Calculated properties

Compound; Case; Functional; Remark; Result
In-Ga-Zn oxide (amorphous, 2:3:1 metal atomic ratio); "O atom (neighbours Ga at 1.91 Å (which has 4 O), Zn at 2.08 Å (4 O), In at 2.25 Å (5 O), In at 2.31 Å (5 O); 2.26 Å from the defect) at an O vacancy (charge +2; the missing O was bonded to 1 In and 2 Ga; nearest metals In at 2.2 Å, Ga at 2.2 Å, Ga at 2.3 Å, In at 3.4 Å and Zn at 3.4 Å), 1 eV line broadening, absolute energy scale set by the measured peak of ZnO"; r2SCAN with half a core hole; "such values missed their lab check; a learned potential made the glass"; "O K-edge onset energy (σ = 0.25 Mb) 531.68 eV; intensity-weighted mean energy of the O K-edge absorption (528–548 eV) 538.42 eV; O K-edge XAS peak position (1st of 3 peaks) 534.9 eV; E_peak (O K-edge XAS, 2nd of 3 peaks) 538.4 eV; E_peak (O K-edge absorption, peak 3 of 3) 547.4 eV"
In-Ga-Zn oxide (amorphous, 1:2:1 metal atomic ratio); "O atom (neighbours Ga at 1.91 Å (which has 3 O), In at 2.09 Å (6 O), In at 2.10 Å (6 O); 3.18 Å from the defect) at an O vacancy (charge 0; the missing O was bonded to 1 In and 2 Ga; nearest metals Ga at 1.5 Å, Ga at 1.8 Å, In at 2.9 Å, In at 2.9 Å and Zn at 3.2 Å), 1 eV line broadening, absolute energy scale set by the measured peak of ZnO"; r2SCAN with a full core hole; "such values missed their lab check; a learned potential made the glass"; "O K-edge onset energy (σ = 0.25 Mb) 531.45 eV; intensity-weighted mean energy of the O K-edge absorption (528–548 eV) 538.55 eV; O K-edge XAS peak position (1st of 2 peaks) 533.3 eV; E_peak (O K-edge XAS, 2nd of 2 peaks) 539.2 eV"
In-Ga-Zn oxide (amorphous, 3:2:1 metal atomic ratio); hydroxyl's O at interstitial H (charge +1); r2SCAN with a full core hole; "such values missed their lab check; a learned potential made the glass; some sites include a lasting rearrangement of the glass"; "O K-edge XAS onset energy averaged over 32 sites (at a cross section of 0.25 Mb, broadened by 1 eV, aligned to the experimental ZnO peak) 533.47 eV; minimum O K-edge absorption onset over 32 sites (cross-section threshold 0.25 Mb, 1 eV broadening, calibrated to the measured ZnO peak) 532.47 eV; photon energy at which the O K-edge absorption cross-section rises to 0.25 Mb (highest of 32 sites, 1 eV broadening, calibrated on the experimental ZnO peak) 534.13 eV; O K-edge onset std. dev. (1σ, 32 sites) 0.35 eV; average O K-edge XAS onset for the 3 atoms with 1 Ga and 1 Zn nearest neighbors (σ_abs = 0.25 Mb, 1 eV broadening, calibrated against the measured peak of ZnO) 533.71 eV; onset energy E_onset of the O K absorption edge at 0.25 Mb (average of the 4 sites with a first coordination shell of 2 In, 1 eV broadening, calibrated against the measured ZnO peak) 533.09 eV"
a-InGaZnO4 at a low density of 5.53 g/cm³; O atom (neighbours Ga at 1.88 Å (which has 4 O), Ga at 1.89 Å (5 O), Ga at 1.93 Å (5 O)), defect-free quenched configuration #7, spectral broadening 1 eV, measured ZnO peak used as the energy calibration standard; r2SCAN with half a core hole; "such values missed their lab check; a learned potential made the glass"; "O K-edge onset energy (σ = 0.25 Mb) 533.04 eV; intensity-weighted mean energy of the O K-edge absorption (528–548 eV) 539.31 eV; O K-edge XAS peak position (1st of 2 peaks) 535.7 eV; E_peak (O K-edge XAS, 2nd of 2 peaks) 538.9 eV"
In-Ga-Zn oxide (amorphous, 4:1:1 metal atomic ratio); O atom (neighbours Ga at 1.88 Å (which has 4 O), Zn at 1.93 Å (4 O), Zn at 2.00 Å (4 O), In at 2.39 Å (6 O)), defect-free quenched configuration #7, spectral broadening 1 eV, measured ZnO peak used as the energy calibration standard; r2SCAN with half a core hole; "such values missed their lab check; a learned potential made the glass"; "O K-edge onset energy (σ = 0.25 Mb) 532.43 eV; intensity-weighted mean energy of the O K-edge absorption (528–548 eV) 538.92 eV; O K-edge XAS peak position (1st of 3 peaks) 534.7 eV; E_peak (O K-edge XAS, 2nd of 3 peaks) 538.0 eV; E_peak (O K-edge absorption, peak 3 of 3) 544.8 eV"
amorphous InZnO_x (In/Zn = 5/1); "O atom (of a hydroxyl; neighbours Zn at 2.04 Å (which has 5 O), In at 2.23 Å (5 O), In at 2.36 Å (6 O); H at 0.992 Å; 0.99 Å from the defect) at interstitial H (charge +1; as a hydroxyl; nearest metals Zn at 2.4 Å, In at 2.6 Å, Zn at 2.7 Å, In at 2.7 Å and In at 2.8 Å), 1 eV line broadening, absolute energy scale set by the measured peak of ZnO"; r2SCAN with half a core hole; "such values missed their lab check; a learned potential made the glass"; "O K-edge onset energy (σ = 0.25 Mb) 533.22 eV; intensity-weighted mean energy of the O K-edge absorption (528–548 eV) 540.01 eV; O K-edge XAS peak position (1st of 2 peaks) 539.4 eV; E_peak (O K-edge XAS, 2nd of 2 peaks) 545.1 eV"
amorphous InZnO_x (In/Zn = 2/1); O atom (neighbours Zn at 1.96 Å (which has 5 O), In at 2.12 Å (6 O), In at 2.17 Å (6 O), In at 2.42 Å (6 O)), defect-free quenched configuration #8, spectral broadening 1 eV, measured ZnO peak used as the energy calibration standard; r2SCAN with half a core hole; "such values missed their lab check; a learned potential made the glass"; "O K-edge onset energy (σ = 0.25 Mb) 531.17 eV; intensity-weighted mean energy of the O K-edge absorption (528–548 eV) 538.64 eV; O K-edge XAS peak position (1st of 4 peaks) 533.2 eV; E_peak (O K-edge XAS, 2nd of 4 peaks) 535.5 eV; E_peak (O K-edge absorption, peak 3 of 4) 539.9 eV; photon energy of the 4th of 4 absorption maxima at the oxygen K edge 544.3 eV"
In2O3 with an amorphous structure; O atom (neighbours In at 2.05 Å (which has 5 O), In at 2.07 Å (5 O), In at 2.09 Å (6 O)), defect-free quenched configuration #6, spectral broadening 1 eV, measured ZnO peak used as the energy calibration standard; r2SCAN with a full core hole; "such values missed their lab check; a learned potential made the glass"; "O K-edge onset energy (σ = 0.25 Mb) 531.43 eV; intensity-weighted mean energy of the O K-edge absorption (528–548 eV) 538.54 eV; O K-edge XAS peak position (1st of 3 peaks) 533.4 eV; E_peak (O K-edge XAS, 2nd of 3 peaks) 539.8 eV; E_peak (O K-edge absorption, peak 3 of 3) 546.1 eV"
amorphous InGaO_x (In/Ga = 3/1); "O atom (neighbours Ga at 1.97 Å (which has 5 O), In at 2.24 Å (4 O), In at 2.24 Å (6 O), In at 2.28 Å (5 O); 2.61 Å from the defect) at an O vacancy (charge 0; the missing O was bonded to 3 In and 1 Ga; nearest metals In at 1.7 Å, In at 2.0 Å, Ga at 2.4 Å, In at 2.7 Å and In at 3.6 Å), 1 eV line broadening, absolute energy scale set by the measured peak of ZnO"; r2SCAN with half a core hole; "such values missed their lab check; a learned potential made the glass"; "O K-edge onset energy (σ = 0.25 Mb) 531.57 eV; intensity-weighted mean energy of the O K-edge absorption (528–548 eV) 538.33 eV; O K-edge XAS peak position (1st of 3 peaks) 533.7 eV; E_peak (O K-edge XAS, 2nd of 3 peaks) 539.8 eV; E_peak (O K-edge absorption, peak 3 of 3) 542.3 eV"
amorphous In-Ga-Zn oxide (In:Ga:Zn = 1:4:1); O atom (neighbours Ga at 1.88 Å (which has 4 O), Ga at 1.95 Å (4 O), In at 2.19 Å (6 O), In at 2.58 Å (6 O)), defect-free, quenched sample 7, 1 eV broadening, energy scale calibrated to ZnO's measured peak; LAK with a full core hole on r2SCAN geometries; "such values missed their lab check; a learned potential made the glass"; "O K-edge onset energy (σ = 0.25 Mb) 532.85 eV; intensity-weighted mean energy of the O K-edge absorption (528–548 eV) 538.19 eV; O K-edge XAS peak position (1st of 2 peaks) 534.7 eV; E_peak (O K-edge XAS, 2nd of 2 peaks) 537.4 eV"
amorphous GaZnO_x (Ga/Zn = 2/1); "O atom (neighbours Ga at 1.89 Å (which has 4 O), Zn at 1.91 Å (3 O), Ga at 2.03 Å (3 O); 2.69 Å from the defect) at an O vacancy (charge 0; the missing O was bonded to 2 Ga and 1 Zn; nearest metals Ga at 1.5 Å, Ga at 1.7 Å, Zn at 2.6 Å, Zn at 3.2 Å and Ga at 3.6 Å), 1 eV line broadening, absolute energy scale set by the measured peak of ZnO"; r2SCAN with a full core hole; "such values missed their lab check; a learned potential made the glass"; "O K-edge onset energy (σ = 0.25 Mb) 532.05 eV; intensity-weighted mean energy of the O K-edge absorption (528–548 eV) 538.44 eV; O K-edge XAS peak position (1st of 3 peaks) 533.2 eV; E_peak (O K-edge XAS, 2nd of 3 peaks) 536.6 eV; E_peak (O K-edge absorption, peak 3 of 3) 542.0 eV"
amorphous GaZnO_x (Ga/Zn = 1/2); O atom (neighbours Ga at 1.82 Å (which has 4 O), Zn at 1.94 Å (4 O), Zn at 1.96 Å (4 O)), defect-free quenched configuration #4, spectral broadening 1 eV, measured ZnO peak used as the energy calibration standard; r2SCAN with half a core hole; "such values missed their lab check; a learned potential made the glass"; "O K-edge onset energy (σ = 0.25 Mb) 531.86 eV; intensity-weighted mean energy of the O K-edge absorption (528–548 eV) 538.96 eV; O K-edge XAS peak position (1st of 2 peaks) 534.7 eV; E_peak (O K-edge XAS, 2nd of 2 peaks) 538.9 eV"